Calculations on a surface O atom (bonded to 3 Al, and to Ti of the adsorbate; 2.2 Å below the adsorbate-free surface's top heavy atom) beside intact adsorbed Ti(OMe)4 on OH-terminated amorphous Al2O3 (7.2 OH nm⁻²) (coverage 0.90 per nm²) with r²SCAN+rVV10 (remark: one small patch, and a learned potential made the glass; the surface is metastable, as it has a lower form) yield a shortest O–Al bond length of 1.82 Å, a length of the longest oxygen–aluminum bond of 2.04 Å and an O–Ti bond length to the adsorbate of 2.36 Å.